Simulation summary

HSE06 run on AuLuPd3 (space group No. 2) (remark: doubtful: it includes the strain energy of another functional's geometry) finished: energy relative to the ordered Cm structure = 14.50 meV/atom